* CeCoSi [Pnma]: DFT-r2SCAN net magnetic moment μ 0.3 μB/atom